{"formula": "three-coordinated vacancy in the HfO₂ layer of a HfO₂ (4 nm)/SiO₂ (4.5 nm) stack", "xc": "VASP (PBEsol, Makov-Payne)", "binding energy [eV]": 0.000, "memory window [V]": 3.57, "log10 of the retention time in s": 13.9, "log10 of the erase time in s": 0.454}